Calculated properties

4H-SiC, iridium at an interstitial site, 4H polytype, charge +1, atom: Si with 3 C at 1.81 to 2.00 Å and 1 Ir at 2.18 Å, 2.2 Å from the defect; r2SCAN ΔSCF (remark: such values missed their lab check; the frozen core may make Si's shifts 10 to 20% too large); silicon 2p core-electron binding energy minus its value at the same site in the defect-free lattice: 0.36 eV; Si 2p BE shift referenced to the mean over Si sites in the pristine host: 0.34 eV; initial-state term of ΔEB(Si 2p) (defective minus perfect crystal, same site): 0.66 eV; screening contribution to the Si 2p binding-energy shift with respect to the corresponding site in the pristine crystal: -0.30 eV
amorphous SiO2 on monolayer MoS2, Si atom (bonded to 4 O at 1.57 to 1.77 Å; 3.4 Å from the defect's centre; 4.5 Å into the amorphous SiO2 from the interface) at an O vacancy (charge +2; 2.7 Å into the amorphous SiO2 from the interface) in a stack; HSE06 ΔSCF on HSE06+D3(BJ) geometries (remark: atoms' shifts narrowly missed their lab check; one small model of the interface; atoms move off their sites; not converged with the cell's size; the frozen core made Si's shifts 12% too large in test molecules); Si 2p CLS vs. mean BE inside defect-free a-SiO2: 1.66 eV
ZrO2 on SiO2/Si(001), Si atom (bonded to 1 O at 1.65 Å and 3 Si at 2.38 to 2.49 Å; 1.3 Å from the defect's centre; 0.4 Å into the Si from the Si/SiO2 interface at the channel's upper face) at an O vacancy (charge 0; 0.1 Å into the amorphous SiO2 from the Si/SiO2 interface at the channel's upper face) in a stack; PBEsol ΔSCF on HSE06 geometries (remark: atoms' shifts narrowly missed their lab check; one small model of the interface; the frozen core made Si's shifts 12% too large in test molecules); Si 2p chemical shift relative to the same atom in the absence of the defect: -0.56 eV; initial-state Si 2p binding energy shift relative to the same atom in the defect-free structure: -0.15 eV; final-state contribution to the Si 2p core-level shift relative to the same atom without the defect: -0.41 eV
monoclinic HfO2(001) on amorphous SiO2, Si atom (bonded to 3 O at 1.70 to 1.91 Å; 0.0 Å from the defect's centre; 1.4 Å into the amorphous SiO2 from the interface) at a regular Si atom (as a self-trapping site) (charge -2; 1.4 Å into the amorphous SiO2 from the interface) in a stack; r2SCAN ΔSCF on HSE06 geometries (remark: atoms' shifts narrowly missed their lab check; one small model of the interface; atoms move off their sites; the frozen core made Si's shifts 12% too large in test molecules); Si 2p chemical shift relative to the same atom in the absence of the defect: -2.00 eV
SiO2 layer on the (111) surface of silicon, Si atom (bonded to 3 O at 1.61 to 1.63 Å and 1 Si at 2.48 Å; 1.2 Å from the defect's centre; 2.1 Å into the amorphous SiO2 from the interface) at an O vacancy (charge 0; 1.0 Å into the amorphous SiO2 from the interface) in a stack; HSE06 ΔSCF (remark: atoms' shifts narrowly missed their lab check; one small model of the interface; the frozen core made Si's shifts 12% too large in test molecules; includes this model's interface dipole); Si 2p binding energy shift with respect to the average in the interior of defect-free silicon: 2.89 eV
4H-SiC slab with SiO2-covered polar surfaces, Si atom (bonded to 3 C at 1.75 to 1.80 Å; 3.6 Å from the defect's centre; 1.2 Å into the 4H-SiC from the interface at the Si face (0001) of 4H-SiC) at a C dangling bond (backed by three Si, a C adatom over a second-layer C) with N in place of the C (charge 0; 0.3 Å into the amorphous SiO2 from the interface at the Si face (0001) of 4H-SiC) in a stack; HSE06 ΔSCF (remark: atoms' shifts narrowly missed their lab check; one small model of the interface; atoms move off their sites; the frozen core made Si's shifts 12% too large in test molecules); Si 2p chemical shift relative to the same atom in the absence of the defect: 0.62 eV
HfO2/SiO2 on Si(001), Si atom (bonded to 3 O at 1.62 to 1.69 Å and 1 Si at 2.38 Å; 1.3 Å from the defect's centre; 1.1 Å into the amorphous SiO2 from the SiO2/HfO2 interface nearest the channel's upper face) at an O vacancy (charge 0; 2.1 Å into the amorphous SiO2 from the SiO2/HfO2 interface nearest the channel's upper face) in a stack; r2SCAN ΔSCF on HSE06 geometries (remark: atoms' shifts narrowly missed their lab check; one small model of the interface; the frozen core made Si's shifts 12% too large in test molecules); Si 2p chemical shift relative to the same atom in the absence of the defect: -0.72 eV
fully strained Si0.5Ge0.5 epilayer on (001)-oriented silicon, Si atom (bonded to 3 Si at 2.35 to 2.63 Å and 1 Ge at 2.40 Å; 2.1 Å from the defect's centre; 2.1 Å into the Si0.5Ge0.5 from the interface) at a Ge vacancy (charge -2; 3.5 Å into the Si0.5Ge0.5 from the interface) in a stack; PBEsol ΔSCF on HSE06 geometries (remark: atoms' shifts narrowly missed their lab check; one small model of the interface; the frozen core made Si's shifts 12% too large in test molecules); Si 2p chemical shift relative to the same atom in the absence of the defect: -0.61 eV; initial-state Si 2p binding energy shift relative to the same atom in the defect-free structure: -0.42 eV; final-state contribution to the Si 2p core-level shift relative to the same atom without the defect: -0.19 eV
SiO2/Si0.75Ge0.25(001) strained to Si, Si atom (bonded to 3 Si at 2.32 to 2.36 Å and 1 Ge at 2.40 Å; 3.9 Å from the defect's centre; 6.3 Å into the Si0.75Ge0.25 from the interface) at a Ge vacancy (charge 0; 6.3 Å into the Si0.75Ge0.25 from the interface) in a stack; r2SCAN ΔSCF on HSE06 geometries (remark: atoms' shifts narrowly missed their lab check; one small model of the interface; the alloy is an ordered stand-in; the frozen core made Si's shifts 12% too large in test molecules); Si 2p XPS peak shift towards higher binding energy from the mean peak position inside defect-free Si0.75Ge0.25: -0.27 eV
orthorhombic-phase (100) Hf0.5Zr0.5O2 on top of a-SiO2, Si atom (bonded to 4 O at 1.56 to 1.87 Å; 1.6 Å from the defect's centre; 4.6 Å into the amorphous SiO2 from the interface) at an O vacancy (charge +2; 5.7 Å into the amorphous SiO2 from the interface) in a stack; r2SCAN ΔSCF on HSE06 geometries (remark: atoms' shifts narrowly missed their lab check; one small model of the interface; the alloy is an ordered stand-in; includes a wider rearrangement of the stack; the frozen core made Si's shifts 12% too large in test molecules); Si 2p chemical shift relative to the same atom in the absence of the defect: 1.87 eV
slab of GaN with Si3N4-covered polar faces, Si atom (bonded to 3 N at 1.73 to 1.77 Å and 1 Si at 2.63 Å; 1.3 Å from the defect's centre; 3.3 Å into the amorphous Si3N4 from the interface at the N face (000-1) of GaN) at an N vacancy (charge -1; 4.0 Å into the amorphous Si3N4 from the interface at the N face (000-1) of GaN) in a stack; PBEsol ΔSCF on HSE06 geometries (remark: atoms' shifts narrowly missed their lab check; one small model of the interface; a bond of the stack has broken; the frozen core made Si's shifts 12% too large in test molecules); Si 2p CLS vs. mean BE inside defect-free a-Si3N4: -1.48 eV; Si 2p binding energy shift due to initial-state effects, relative to the line averaged over the interior of the amorphous Si3N4 before the defect is introduced: -1.03 eV; final-state relaxation component of the silicon 2p photoemission shift from the average line inside the amorphous Si3N4 before the defect is introduced: -0.45 eV
slab of Al0.25Ga0.75N with Si3N4-covered polar faces, Si atom (bonded to 4 N at 1.69 to 1.81 Å; 1.7 Å from the defect's centre; 3.0 Å into the amorphous Si3N4 from the interface at the N face (000-1) of Al0.25Ga0.75N) at an N vacancy (charge +3; 4.0 Å into the amorphous Si3N4 from the interface at the N face (000-1) of Al0.25Ga0.75N) in a stack; HSE06 ΔSCF (remark: atoms' shifts narrowly missed their lab check; one small model of the interface; the frozen core made Si's shifts 12% too large in test molecules); Si 2p CLS vs. mean BE inside defect-free a-Si3N4: 1.15 eV